Computed values

As2BCs3 [C2/c] / r²SCAN+rVV10 / atomic volume: 38.3 Å^3/atom
MgNi2AsO6 [P1] / r²SCAN+U / electric field gradient Vzz at Mg: 0.60 ×10²¹ V/m² / ηQ(Mg): 0.28 / magnitude of e²qQ/h at the Mg site: 2.90 MHz / highest Mg NQR frequency: 0.858 MHz / electric field gradient Vzz at As: 3.91 ×10²¹ V/m² / ηQ(As): 0.25
BaIrSr6 [C2/c] / r²SCAN / C11: 25.9 GPa / C12: 5.5 GPa / C13: 5.6 GPa / C22: 21.9 GPa / C23: 6.9 GPa / C33: 22.9 GPa
CsCo2S2 [I4/mmm] / r²SCAN / average QTAIM charge of Cs: 0.78 e / average QTAIM charge of Co: 0.69 e / average QTAIM charge of S: -1.08 e
Ge3La2PdRh4 [P-4m2] / r²SCAN / mean Bader basin volume V_Bader of La: 20.6 Å3 / mean Bader basin volume V_Bader of Rh: 19.5 Å3 / mean Bader basin volume V_Bader of Pd: 18.2 Å3 / mean Bader basin volume V_Bader of Ge: 16.3 Å3
Ba2NaNpO6 [Fm-3m] / r²SCAN shifted to the HSE06 gap / direct optical absorption onset E_onset at 10 μm⁻¹: 4.25 eV / direct optical absorption coefficient α at λ = 589 nm: 0.00 per μm / ideal solar cell efficiency η (thickness L = 0.5 μm, direct absorption): 0.4 %
Hf3Na4PuS8 [R-3m] / r²SCAN / maximum sphere-projected spin moment: 4.83 μ_B
Al22La3Y3 [Cm] / r²SCAN / modulus of rigidity (G): 47.4 GPa / elastic modulus (E): 118 GPa / Poisson's ratio ν: 0.25 / calculated density: 3.76 g/cc / bulk modulus of elasticity: 77.4 GPa / Ranganathan–Ostoja-Starzewski anisotropy index: 0.34
Ru3Ti2Zr [P4/mmm] / r²SCAN / incompressibility: 214 GPa
Sc6NpO12 [R-3] / r²SCAN / Np atomic magnetic moment μ(Np): 1.01 μ_B
GaRh4Sn3Sr2 [P-4m2] / r²SCAN / modulus of rigidity (G): 30.1 GPa / elastic modulus (E): 82.0 GPa / Poisson's ratio ν: 0.36 / calculated density: 7.84 g/cc / bulk modulus of elasticity: 100 GPa / Ranganathan–Ostoja-Starzewski anisotropy index: 0.26
VMo2Mn5B2 [P4/mbm] / r²SCAN / V 3d orbital occupancy per atom: 4.0 / occupied V 3d band centre relative to EF: -2.23 eV / Mo 4d orbital occupancy per atom: 5.2 / occupied Mo 4d band centre relative to EF: -2.91 eV / Mn 3d orbital occupancy per atom: 5.8 / occupied Mn 3d band centre relative to EF: -2.59 eV
CoFe2NPt [P4/mmm] / r²SCAN / density of states at the Fermi level with spin-orbit coupling: 0.57 per eV per atom / atomisation energy per atom including spin-orbit effects: 4.95 eV/atom
Ir2RhSn3Y3 [P-62m] / r²SCAN / E_form: -0.93 eV/atom
Rb2MgIBr3 [Immm] / r²SCAN+rVV10 / mean Bader basin volume V_Bader of Rb: 30.5 Å3 / mean Bader basin volume V_Bader of Mg: 6.0 Å3 / mean Bader basin volume V_Bader of I: 45.4 Å3 / mean Bader basin volume V_Bader of Br: 44.0 Å3
FePd2Rh [Pmmn] / r²SCAN / Fe atomic magnetic moment μ(Fe): 3.45 μ_B / Rh atomic magnetic moment μ(Rh): 1.07 μ_B / Pd atomic magnetic moment μ(Pd): 0.43 μ_B